First-principles data

(OH + H)/AlN(101̄0) (1 OH per top Al site, 1 H per top N site), etch step *Al + *OH + HF(g) + NH3(g) → *Al-F + H2O(g) + NH3(g) (HF turning OH into H2O, with NH3 as the proton's relay), 0.93 nm² surface cell by r2SCAN+rVV10 (remark: not checked against measurements; a higher saddle may lie on the way; the saddle covers only a later part of the step; the surface is metastable, as it has a lower form) -> E_a from the start of the path 0.41 eV, ΔE‡ measured from the separated reactants -1.09 eV, effective barrier (largest energy rise from an earlier to a later state along the pathway, including desorption) 1.17 eV